Simulation summary

- reaction Ru(acac)2(CO)2* → Ru(CH3C(O)CHC(CH2)O)(acac)(CO)2* + H* on Ru(0001) precovered with 7.5 H per nm², 1.59 nm² cell, acac: acetylacetonate: harmonic transition-state theory on RPBE//rev-vdW-DF2 (remark: may be too fast, as any rise to the separated fragments isn't counted; the reactant is unbound in this method, so this means little) base-10 logarithm of the forward reaction rate constant in s⁻¹ at 200 °C 11.5, base-10 logarithm of the forward reaction rate constant in s⁻¹ at 300 °C 11.8, base-10 logarithm of the forward reaction rate constant in s⁻¹ at 400 °C 12.0
- reaction Mo((CH3)3CN)* → Mo(CH3C(CH2)(CH3)N)* + H* on Mo(111): harmonic transition-state theory on RPBE//rev-vdW-DF2 base-10 logarithm of the forward reaction rate constant in s⁻¹ at 200 °C 4.5, base-10 logarithm of the forward reaction rate constant in s⁻¹ at 300 °C 6.0, base-10 logarithm of the forward reaction rate constant in s⁻¹ at 400 °C 7.0, log10 of the site-normalized backward rate constant in s⁻¹ at unit coverages, 300 °C 5.4